Computed values

r²SCAN gives the (010) surface of TiW2NbO8 (Imm2) (10.3 Å film) a work function of 4.22 eV.

vdW-DF2 predicts that the (0001) face of Ca$_{2}$Mg$_{4}$Zn (R-3m) (film 14.8 angstroms in thickness) has a work function of 3.80 eV.

r²SCAN predicts that the (10-10) surface of TiRhAs (P-62m) (11.1 Å film) has a work function of 3.90 eV.

HSE06 predicts that the (11-20) face of Ti$_{4}$SnBiN$_{2}$ (P-6m2) (film 8.0 angstroms in thickness) has a work function of 3.78 eV.

PBEsol predicts that the (001) face of LaIrIn$_{2}$ (Cmcm) (film 4.1 angstroms in thickness) has a work function of 3.85 eV.

PBEsol gives the (11-20) face of HfTa$_{2}$NbN$_{4}$ (P3m1) (film 4.5 angstroms in thickness) a work function of 4.07 eV.

HSE06 predicts that the (0001) surface of Ru2Co (P-3m1) (18.9 Å film) (remark: doubtful) has a work function of 5.30 eV.

PBEsol gives the (110) face of Fe$_{5}$PtPdNi$_{3}$ (P4mm) (film 3.7 angstroms in thickness) a work function of 4.83 eV.

r²SCAN predicts that the (0001) face of Ni$_{2}$Se$_{3}$ (R-3c) (film 7.8 angstroms in thickness) has a work function of 5.26 eV.

r²SCAN gives a (100) film of Sr$_{2}$RhCuO$_{6}$ (~10 Å thick, outermost O replaced by N) a work function of 4.94 eV.

HSE06 gives a (001) film of Rh$_{4}$Pd (around 14 Å thick, {110} surface in the parent cubic setting, substitutional Pt on the outermost Rh sites) a work function of 5.43 eV.

HISS predicts that the (100) face of Zr$_{2}$BN (Cmcm) (film 8.3 angstroms in thickness) has a work function of 3.56 eV.

HSE06 gives the (110) face of VPd$_{2}$Cu (P4/mmm) (film 3.8 angstroms in thickness) a work function of 4.57 eV.

r²SCAN gives a (11-20) film of BaCu2Al (about 13 Å thick (on the ordered crystal's own axes), with Ca for the outermost Ba) a work function of 3.91 eV.

r2SCAN+SOC gives the (110) surface of Nb2RhAu2 (Immm) (9.3 Å film) a work function of 4.84 eV.

PBEsol gives the (110) surface of Sc3Hf4Zr4 (Immm) (7.7 Å film) a work function of 4.23 eV.

HSE12s predicts that the (110) face of CsCl-type VRu (film 8.4 angstroms in thickness) has a work function of 4.71 eV.

PBEsol predicts that the (001) face of Rh$_{5}$CuAl$_{6}$ (Immm) (film 6.4 angstroms in thickness) has a work function of 4.86 eV.

r2SCAN+SOC predicts that the (101) face of VWSn (I4/mmm) (film 12.5 angstroms in thickness) has a work function of 3.95 eV.

HSE06 gives a (110) film of Pd2AgSb (about 9 Å thick (on the ordered crystal's own axes)) a work function of 4.61 eV.

PBEsol gives the (001) surface of Ba4PdAu (C2/c) (12.7 Å film) a work function of 2.41 eV.

r²SCAN predicts that a neutral Zr-on-vanadium antisite in a sheet of Zr$_{2}$VSe$_{6}$ (supercell size: 36 atoms) has a work function of 5.85 eV.

r²SCAN predicts that the (110) surface of MnAlSi (I4mm) (6.4 Å film) (remark: doubtful) has a work function of 4.23 eV.

PBEsol gives the (010) face of Mo$_{2}$AsS$_{2}$ (P2$_{1}$/m) (film 9.5 angstroms in thickness) a work function of 4.63 eV.

BEEF-vdW gives the (100) face of Th$_{2}$Pd$_{2}$In (P4/mbm) (film 7.8 angstroms in thickness) a work function of 3.45 eV.

TASK predicts that a sheet of TaMoS$_{2}$Se$_{2}$ (remark: doubtful) has a work function of 5.92 eV.

r2SCAN+SOC gives the (110) face of Sc$_{5}$Ag$_{4}$In (P4/mmm) (film 4.8 angstroms in thickness) a work function of 3.71 eV.

r²SCAN gives the (001) face of ScCu$_{2}$Si (Cmcm) (film 9.5 angstroms in thickness) a work function of 3.96 eV.

mBEEF gives the (100) face of HfCo$_{2}$B$_{2}$ (I4/mmm) (film 3.4 angstroms in thickness) a work function of 4.26 eV.

HSE06 gives the (110) face of Y$_{2}$IrIn (P4/mmm) (film 12.1 angstroms in thickness) a work function of 3.53 eV.

In the lab, Te (P3121) shows a work function of 4.7 eV (polycrystal, preferred literature value). r²SCAN predicts that the (311) face of tellurium (Pm-3m) (film 9.5 angstroms in thickness) has a work function of 4.99 eV.

r2SCAN+SOC predicts that the (100) face of TaW$_{4}$ (I4/m) (film 7.1 angstroms in thickness) has a work function of 4.44 eV.